First-principles data

When full-Heusler Co$_2$MnGe(110) deposited on tetragonal AlGaAs$_2$(100) [zincblende (110)] is calculated with r²SCAN+rVV10 (remark: this method failed a lab check: work of separation), the interfacial work of separation is 2.25 J/m².
When F-43m InSb(100) on Pm-3m BaSnO3(100) is calculated with r²SCAN+rVV10, the interfacial work of separation is 1.05 J/m², the shortest interfacial contact distance is 2.16 Å and the interfacial dipole energy is 0.338 eV.
When Pnma Sn2S3(001) on P42/mnm SnO2(110) is calculated with r²SCAN+rVV10, the interfacial work of separation is 0.468 J/m², the shortest interfacial contact distance is 2.18 Å and the interfacial dipole energy is -0.822 eV.
We ran r²SCAN+rVV10 on monoclinic gallium(III) selenide (010) deposited on tetragonal barium titanate (110) and found that its interfacial work of separation is 1.01 J/m², its shortest interfacial contact distance is 1.88 Å and its interfacial dipole energy is 1.55 eV.
We ran r²SCAN+rVV10 on orthorhombic germanium monosulfide (100) deposited on monoclinic niobium pentoxide (100) and found that its interfacial work of separation is 0.366 J/m², its shortest interfacial contact distance is 2.08 Å and its interfacial dipole energy is 0.113 eV.
We ran r²SCAN+rVV10 on R-3m PdCoO2(0001) on P63/mmc Co(0001) and found that its interfacial work of separation is 4.93 J/m², its shortest interfacial contact distance is 2.36 Å and its work function difference (film minus the substrate) is -0.648 eV.
We ran r²SCAN+rVV10 on rhombohedral NaHoS$_2$(0001) deposited on trigonal MgAl$_2$C$_2$(0001) and found that its interfacial work of separation is 0.329 J/m², its shortest interfacial contact distance is 2.83 Å and its interfacial dipole energy is -0.804 eV.
We ran r²SCAN+rVV10 on Pnma CuSbS2(001) on C2/m As2Te3(001) and found that its interfacial work of separation is 0.359 J/m², its shortest interfacial contact distance is 3.05 Å and its interfacial dipole energy is -0.104 eV.
When cubic cesium hexachlorostannate (100) deposited on tetragonal Ca$_4$Sb$_2$O(001) is calculated with r²SCAN+rVV10, the interfacial work of separation is 0.171 J/m², the shortest interfacial contact distance is 3.01 Å and the interfacial dipole energy is -0.875 eV.
When tetragonal yttrium phosphate (110) deposited on rhombohedral yttrium oxyfluoride (0001) is calculated with r²SCAN+rVV10, the interfacial work of separation is 0.649 J/m², the shortest interfacial contact distance is 2.15 Å and the interfacial dipole energy is 1.09 eV.
We ran r²SCAN+rVV10 on hexagonal tantalum disilicide (0001) deposited on hexagonal magnesium(0001) and found that its interfacial work of separation is 2.14 J/m², its shortest interfacial contact distance is 2.56 Å and its work function difference (film minus the substrate) is 0.467 eV.
When cubic silver chloride (100) deposited on cubic germanium(110), fit 2 is calculated with r²SCAN+rVV10, the interfacial work of separation is 0.779 J/m², the shortest interfacial contact distance is 2.35 Å and the interfacial dipole energy is 0.269 eV.
We ran r²SCAN+rVV10 on F-43m SiC(110) on Fd-3m Ge(100) and found that its interfacial work of separation is 2.28 J/m², its shortest interfacial contact distance is 2.01 Å and its interfacial dipole energy is 0.538 eV.
When R-3 Zn2SiO4(21-31) on R-3m Sb2Te3(0001) is calculated with r²SCAN+rVV10, the interfacial work of separation is 0.450 J/m², the shortest interfacial contact distance is 2.65 Å and the interfacial dipole energy is 1.13 eV.
When orthorhombic palladium monosilicide (011) deposited on cubic gallium phosphide (100) is calculated with r²SCAN+rVV10 (remark: this method failed a lab check: work of separation), the interfacial work of separation is 1.75 J/m².
We ran r²SCAN+rVV10 on hexagonal LaZn$_5$(10$\bar{1}$0) deposited on orthorhombic scandium monosilicide (010) and found that its interfacial work of separation is 2.40 J/m², its shortest interfacial contact distance is 2.46 Å and its work function difference (film minus the substrate) is 1.47 eV.